ωB97M-V/SMD//B3LYP-D4 gives the first transition state in the aqueous cleavage of the Si-O bond of SiF3-OPO(OH)2 (a cluster model of phosphosilicate glass) by acid hydrolysis with H3O⁺ (3 further explicit waters, etchant at 1 mol/L, associative path; at this point: Si-O forms) a WBI(Si–O_leaving) of 0.69, a q_IAO(central Si) of 2.09 e, a leaving O atom charge (IAO) of -0.97 e and a Wiberg index of the developing Si···O bond of 0.23.
ωB97M-V//ωB97X-D3(BJ) gives the gas-phase dissociative electron attachment e⁻ + Ta(NEt)F3 → TaF3⁻ + NEt (remark: not checked against measurements) a 0 K thermochemical threshold energy of 4.93 eV.
DD-r2SCAN predicts that tin replacing silicon neighboring magnesium replacing silicon (Sn_Si–Mg_Si) in low quartz (SiO2) (total spin moment of 0 μB in the 0 charge state and 1 μB in the -1 charge state) (remark: it has rearranged away from the named sites) has an E(0/−) - E_VBM of 4.62 eV and an E_CBM - E(0/−) of 5.96 eV.
r2SCAN+rVV10 predicts that an unsupported 6-cation-layer (001) slab cleaved from ferroelectric o-ZrO2 (Pca21) (spontaneous polarization along c, positive termination gains 1 F⁻ and negative termination gains 1 H⁺, both per 27 Å²) (remark: not checked against measurements) has a cation Bader charge averaged over cation layer 1 (layer 1 at the positive polar face) of 2.65 e, a cation Bader charge averaged over cation layer 2 (layer 1 at the positive polar face) of 2.68 e, a cation Bader charge averaged over cation layer 3 (layer 1 at the positive polar face) of 2.68 e, a cation Bader charge averaged over cation layer 4 (layer 1 at the positive polar face) of 2.68 e, a cation Bader charge averaged over cation layer 5 (layer 1 at the positive polar face) of 2.68 e and a cation Bader charge averaged over cation layer 6 (layer 1 at the positive polar face) of 2.63 e.
r2SCAN-D4/SMD//B3LYP-D4 predicts that the aqueous reaction HOOCCOOH + Sn(OH)3(OSn(OH)3) → Sn(OH)3(OC(O)(C(O)(OH))) + Sn(OH)4 (1 M in pure H2O, no dissociation, no explicit solvent waters) (remark: checked against only a few measurements) has a Gibbs free energy change for the reaction at 25 °C of -15.6 kJ mol⁻¹.
CCSD(T)//ωB97X-D3(BJ) predicts that the gas-phase ion-pair formation e⁻ + AlMe2(SiCl3) → AlMe2⁺ + SiCl3⁻ + e⁻ (remark: not checked against measurements) has a 0 K thermochemical threshold energy of 6.50 eV.
harmonic transition-state theory on optB88-vdW//rev-vdW-DF2 gives the surface reaction SiH2N(C(CH3)(NCH(CH3)2))(CH(CH3)2)(ads) → iPr-amd(ads) + SiH2(ads) on CoSi2(111) with Si termination (iPr-amd: N,N'-diisopropylacetamidinate) (remark: the same calculation in rev-vdW-DF2 missed its lab check on barriers) a log10(kf/s⁻¹) at 200 °C of 4.4, a log10(kf/s⁻¹) at 300 °C of 5.9, a log10(kf/s⁻¹) at 400 °C of 6.9 and a log10 of the site-normalized backward rate constant in s⁻¹ at unit coverages, 300 °C of 6.9.
transition-state theory on r2SCAN+rVV10 predicts that tetrakis(dimethylamido)zirconium adsorbed on a full inhibitor layer of acetic acid (bound by AcOH → C2H3O2* + ½ H2; 6.7 per nm²) on Cu (111), bare (surface cell area 1.48 nm², p = 10 Pa) (remark: not checked against measurements; with estimated vibrations) has a log10 of the equilibrium site occupancy (fraction of sites) by the intact molecule at 250 °C, neglecting reactions of -10.2.
r2SCAN+rVV10 gives LaLuO3 in its perovskite form (0% biaxial strain in the (001) film plane, Pnma symmetry) (remark: not checked against measurements) a strain-induced energy change ΔE from the zero-stress state of -0.1 meV per formula unit and an average in-plane stress (tensile positive) of 0.0 GPa.
optB88-vdW//rev-vdW-DF2 gives RhH(PF3)4* + H* → Rh(PF3)4* + H2* on Si-terminated RhSi(011) (MnP-type, b < a < c) (remark: this method puts whole depositions too far uphill) an energy change of the surface reaction, each species adsorbed on its own of -0.32 eV.
r2SCAN+rVV10 predicts that perovskite SrTiO3 with 6 Sn for Ti in 8 formula units (one quasi-random cell, stress-free, space group P21, pseudocubic axes a ≤ b ≤ c) (remark: this method missed its lab check; omits the quantum motion that keeps real SrTiO3 non-polar) has a frequency of the soft mode polarized along a of 149 cm^-1, an ω_soft (E ∥ b) of 221 cm^-1, a c-axis soft-mode frequency of 244 cm^-1, a soft-mode fraction of the ionic dielectric constant along a of 0.19, a soft-mode fraction of the ionic dielectric constant along b of 0.08 and a c-axis soft-mode contribution normalized to the c-axis ionic dielectric constant of 0.22.
HSE06 on r2SCAN geometries gives an O atom (bonded to 3 In; 3.45 Å from the defect) at an O vacancy holding one H (charge +1; as H on metal; the missing O was bonded to 3 In and 1 Ga; nearest metals In at 2.2 Å, In at 2.3 Å, Zn at 2.8 Å, In at 2.8 Å and Ga at 3.3 Å) in amorphous multicomponent oxide with In, Ga and Zn cations in a mole ratio of 4:1:1 (remark: such values missed their lab check; a learned potential made the glass) a ¹⁷O quadrupolar coupling constant C_Q of 3.72 MHz.
r2SCAN-D4//ωB97X-D3(BJ) predicts that the electron-induced dipolar dissociation of gaseous CH2(SiCl3)2 into Cl⁻ and rearranged SiCl3CH2SiCl2⁺ (parent molecule: bis(trichlorosilyl)methane) (remark: not checked against measurements) has a 0 K thermochemical threshold energy of 7.84 eV.
PBE0-D3(BJ) predicts that the gas-phase reaction YH3 + H2O → YH2(OH) + H2 (remark: not checked against measurements; the reactants first form a complex; the barrier from the reactants' complex may be much higher) has a single-step enthalpy barrier at 298 K from separated reactants of -116.2 kJ mol⁻¹ and a single-step activation entropy from isolated reactants at T = 298 K, p = 1 bar of -133 J/(mol K).
PBEsol ΔSCF on r2SCAN+rVV10 geometries gives a Si atom (in C6H18N3Si; bonded to 3 N, and to Ru of the surface) of reacted SiH(NMe2)3 (split into C6H18N3Si (on Ru) and H (on Ru)) on clean RuAl(110) slab (adsorption density 1.00 nm⁻²) (remark: not checked against measurements; other products may be lower) a core-level Si 2p3/2 binding-energy shift (relative to Si bonded to H and 3 N in gaseous SiH(NMe2)3, after adding the adsorbate-free surface's work function) of -0.79 eV.
ωB97M-V//PBE0-D3(BJ) predicts that the gas-phase reaction BiH2(NCO) → BiH + HNCO (remark: not checked against measurements; the products need a change of spin) has a one-step activation enthalpy at 298 K of 156.5 kJ mol⁻¹, a single-step barrier height in Gibbs free energy at 298 K and 1 bar of 157 kJ mol⁻¹, a single-step barrier height in Gibbs free energy at 500 K and 1 bar of 156 kJ mol⁻¹ and a single-step barrier height in Gibbs free energy at 700 K and 1 bar of 156 kJ mol⁻¹.
HISS gives O-vacancy defect near the interface of an amorphous Hf0.5Zr0.5O2 film on amorphous SiO2 (3.1 Å from interface 1 in a-SiO2, coordinated by 2 Si) (remark: one site in one model; shallow levels aren't counted) a q(EF = E_VBM), a-Hf0.5Zr0.5O2 of 2 e and a stable charge state at the CBM of amorphous Hf0.5Zr0.5O2 of 0.00 e.
optB88-vdW//r2SCAN+rVV10 predicts that the reaction O-H* + PH3 → O-PH2* + H2 on amorphous Si2N2O with 1.7 NH2, 3.4 OH and 3.4 NH per nm² (1.18 nm² cell) (remark: not checked against measurements; its edge-sharing tetrahedra may be unusually reactive; one patch of a glass that a learned potential made; the slab has a lower form) has a ΔE, separated reactants → separated products of 0.02 eV.
hybrid DFT (HSE06) predicts that a Si dangling bond (backed by three Si, a centre of the Pb family) near the interface of Si4O5N2 on Si(001) (0.9 Å into the Si from interface 1, total charge 0, reaction: Si• + H2 → Si-H + H) (remark: one path at one site in one model; the released atom ends up bonded, not free; the reactants have a lower arrangement; this method missed its lab check) has an energy barrier from the initial state to the transition state of 0.23 eV and an EFS − EIS of -0.12 eV.
transition-state theory on ωB97M-V//PBE0-D3(BJ) predicts that the gas-phase reaction SiH3(StBu) → SiH3(SH) + Me2C=CH2 (remark: not checked against measurements) has a log10[k∞(200 °C)/s⁻¹] of -10.8, a log10[k∞(300 °C)/s⁻¹] of -6.4 and a log10[k∞(400 °C)/s⁻¹] of -3.4.
rev-vdW-DF2//r2SCAN+rVV10 gives the reaction [CHO2]* + Ru(EtCp)2 → EtCp* + [CHO2]Ru(EtCp)* (Ru(EtCp)2 = bis(ethylcyclopentadienyl)ruthenium) at a full inhibitor layer of HCOOH (bound by HCOOH → CHO2* + ½ H2; 7.6 per nm²) on Ru (0001), bare (1.57 nm² surface unit cell) (remark: not checked against measurements; from a constrained structure, not a true saddle; its electronic state is in doubt) a transition-state energy referenced to the reactants at infinite separation of 4.40 eV and a surface reaction barrier starting from the adsorbed state of 5.16 eV.
DFT (r2SCAN) gives interstitially incorporated In in amorphous W2N (atom relaxed after insertion at the largest voids, unweighted mean over sites) (remark: a learned potential made the glass) an In Bader charge in the transition state for the lowest-barrier migration hop of 0.60 e, a V_Bader(In) at the lowest-barrier saddle point of 17.3 Å3, an atomic magnetic moment of In at the saddle of the minimum-barrier hop of 0.0 Bohr magnetons and a d_min(In–X), X = any atom, at the lowest-energy-barrier saddle point of 2.34 Å.
rev-vdW-DF2 gives surface decomposition of SiCl3OH* to SiCl2OH* + Cl* on the Si termination of Mo3Si(110) (remark: DFT didn't follow the whole path) a d(Si–Cl) at the transition state for the bond being cleaved of 2.12 Å, a magnitude of the imaginary frequency at the transition state in the rigid-slab approximation of 73 cm^-1, a transition-state net Bader charge of the adsorbate of -0.19 e and a ZPVE correction to the forward barrier height of 0.00 eV.
r2SCAN+rVV10 gives SiPh(OMe)3 adsorbed on bare α-MoO3(010) (molecularly adsorbed at 0.77 per nm²) a net Bader charge of the adsorbate of 0.06 e and a vacuum level shift ΔE_vac due to adsorption of -0.13 eV.